Calculated properties

PBE run on Zr6CN5 in C2/m, +1.5% equibiaxial strain in (010) finished: cell volume per atom = 12.6 Å³/atom
MACE-MPA-0 (machine-learned potential) run on AlInO2 in P6_3/mmc finished: minimum optical phonon frequency ω_min at the Γ point (imaginary modes negative) = 47.68 cm-1
PBE+D3(BJ) run on ZrPCl in P3m1, -1.2% equibiaxial strain in (0001) finished: computed smallest valence-to-conduction band gap at the same k-point = 1.787 eV
MACE-MPA-0 (machine-learned potential) run on Al2Ga2As3Sb in Pm, with the lattice vectors of Ga2Al2P3Sb finished: minimum optical phonon frequency ω_min at the Γ point (imaginary modes negative) = 56.19 cm-1